Computed values

orthorhombic Al₆GaP₃As₄ (space group Imm2), neutral Ga-on-As antisite defect (Ga_As) (site 4 of 4), 28-atom cell / LDA (remark: doubtful: the moment doesn't fit the electron count, so bands are partly filled on this k-mesh) / total magnetic moment per cell: 0.963 μ_B / maximum atom-resolved spin moment: 0.129 μ_B
monoclinic Sr₂AgAuO₄ (strontium silver gold oxide) (space group C2/m), neutral Ag-on-Sr antisite defect (Ag_Sr), 24-atom cell / r2SCAN (remark: doubtful) / total magnetic moment per cell: 1 μ_B
Mg3ZnO4 (space group P-43m), neutral Zn vacancy, 32-atom cell / SOGGA11 / total magnetic moment per cell: 2 μ_B / maximum atom-resolved spin moment: 0.305 μ_B
Cs2SeF2Cl4 (space group I4/mmm), O substituting for Cl, 1 in 16 / r²SCAN+D3(BJ) / total magnetic moment per cell: 1 μ_B / maximum atom-resolved spin moment: 0.300 μ_B
In2NP (space group Cm), neutral In vacancy (site 5 of 6), 36-atom cell / r2SCAN (remark: doubtful: the moment doesn't fit the electron count, so bands are partly filled on this k-mesh) / total magnetic moment per cell: 2.256 μ_B / maximum atom-resolved spin moment: 0.715 μ_B
bandylite (H₄CuBO₄Cl), substitutional Al on the B site (Al_B), 1 in 4 / PBEsol+SOC / total magnetic moment per cell: 3.994 μ_B / maximum atom-resolved spin moment: 0.657 μ_B / highest atom-resolved orbital moment mL in absolute value: 0.119 μ_B
trigonal Rb₂Sb₂Al₂O₇ (space group P-3m1), substitutional N on the O site (N_O) (5-fold site), 1 in 14 / LAK / total magnetic moment per cell: 1 μ_B / maximum atom-resolved spin moment: 0.596 μ_B
MnSn4Te5 (space group I4), neutral Cu interstitial, 30-atom cell / r2SCAN (remark: not the ground state; doubtful: the moment doesn't fit the electron count, so bands are partly filled on this k-mesh) / total magnetic moment per cell: 15.21 μ_B / maximum atom-resolved spin moment: 4.357 μ_B
beta-NiC₂O₄, substitutional Co on the Ni site (Co_Ni), 1 in 4 / r2SCAN (remark: not the ground state) / total magnetic moment per cell: 9 μ_B / maximum atom-resolved spin moment: 2.642 μ_B
Gd2SiO5 (space group P21/c), As substituting for Si, 1 in 4 / r2SCAN / total magnetic moment per cell: 57 μ_B / maximum atom-resolved spin moment: 6.944 μ_B
monoclinic AlICl₆ (space group P2₁), substitutional Te on the Cl site (Te_Cl) (site 6 of 6), 1 in 24 / r2SCAN / total magnetic moment per cell: 1 μ_B / maximum atom-resolved spin moment: 0.493 μ_B
rhombohedral Mn₂Cr₃AlSe₈ (manganese chromium aluminum selenide) (space group R-3m), neutral Al-on-Cr antisite defect (Al_Cr), 28-atom cell / PBEsol / total magnetic moment per cell: 34.99 μ_B / maximum atom-resolved spin moment: 4.114 μ_B